DFT results

With r2SCAN+rVV10, we obtain for the Sc4SiN3(10-12) surface (space group No. 194) a work function Φ of 3.17 eV. Calculations on the Y4Ge3(100) surface (space group No. 220) with DFT (r2SCAN) yield a surface energy per unit area of 1.27 J m-2. Calculations on PbSnTe2 (space group No. 11) with r2SCAN+rVV10 yield a calculated E_gap of 0.47 eV. With DFT-PBEsol, we obtain for Hf3GeB4 (space group No. 187) a G of 162 GPa and an elastic modulus (E) of 385 GPa. With DFT (r2SCAN), we obtain for MgBeSiC2 (space group No. 156) an enthalpy of formation of -0.15 eV per atom. With DFT (r2SCAN), we obtain for the Sc3CO2(001) surface (space group No. 71) a work function Φ of 1.65 eV. Calculations on Y2Be2O5 (space group No. 15) with DFT (r2SCAN) yield a calculated E_gap of 4.97 eV. With r2SCAN+rVV10, we obtain for the (0001) surface of TiS2 (space group R-3m) a surface energy per unit area of 0.11 J m-2. Calculations on Sc6Al4N3 (space group No. 63) with DFT (r2SCAN) yield a calculated E_gap of 0.00 eV. With DFT (r2SCAN), we obtain for Pd19Tl5 (space group Pmm2) a density ρ of 12.92 g/cm³, an energy above the lowest-energy combination of other phases of 31 meV atom⁻¹, a cohesive energy per atom of 3.86 eV per atom and a density of states at the Fermi level of 0.58 per eV per atom. Calculations on the MgNi3Cu2(11-23) surface (space group No. 160) with DFT (r2SCAN) yield a surface energy per unit area of 1.75 J m-2. Calculations on the (102) surface of Pd6AuAl (space group I41/amd) with DFT (r2SCAN) (remark: on (102), nearest to Al and Pd) yield an activation barrier E_a for H2O(ads) dissociation calculated with the r2SCAN functional of 0.39 eV, a r2SCAN energy of H2O fragments coadsorbed on neighboring sites of -0.86 eV and an E_TS(H2O dissociation, r²SCAN) of -0.08 eV. Calculations on the Li3Ta6W2Ir8Al5Sn3(11-20) surface (space group No. 160) with DFT (r2SCAN) yield a work function Φ of 4.12 eV. With DFT (r2SCAN), we obtain for LiMg4Be6AlH24 (space group No. 8) a density ρ of 0.93 g/cm³, an energy above the lowest-energy combination of other phases of 68 meV atom⁻¹ and a cohesive energy per atom of 2.63 eV per atom. With DFT (r2SCAN), we obtain for YCoGe2 (space group No. 63) a G of 45 GPa and an elastic modulus (E) of 119 GPa. Calculations on A-lanthanum(III) oxide with r2SCAN+rVV10 yield a G of 45.6 GPa and an elastic modulus (E) of 122 GPa. Calculations on α-ThSi2-type LaSi2 (space group I41/amd) (temperature: 1200) with PET-MAD corrected by r2SCAN yield a difference between the highest and lowest linear thermal expansion coefficients along the crystallographic axes over 300–1200 K, from molecular dynamics with a DFT-corrected machine-learning potential of 18.5 ppm/°C. Experiment gives Ba3Ga2N4 (Pnna) a density of 6.148 g/cm³ (orthorhombic, calculated from X-ray cell). With DFT (r2SCAN), we obtain for Ba3Ga2N4 (space group No. 52) a density ρ of 6.15 g/cm³, an energy above the lowest-energy combination of other phases of -21 meV atom⁻¹ and a cohesive energy per atom of 4.16 eV per atom. Calculations on Sr4Bi2Te (space group No. 122) with r2SCAN+rVV10 yield a bulk modulus B_0 of 33 GPa. With DFT (r2SCAN), we obtain for NiPtSi (space group Pnma) a volume per atom of 12.6 Å3/atom. Calculations on Hf3Rh2Bi2 (space group I4/mmm) with DFT (r2SCAN) yield a bulk modulus B_0 of 47 GPa. With DFT (r2SCAN), we obtain for the CaAg5Al7(010) surface (space group No. 44) a surface energy per unit area of 1.02 J m-2. With r2SCAN+rVV10, we obtain for BaLuYSn2Se (space group Pmmn) a volume per atom of 29.1 Å3/atom. With DFT (r2SCAN), we obtain for the Zr2TiSi(111) surface (space group No. 86) a work function Φ of 3.60 eV.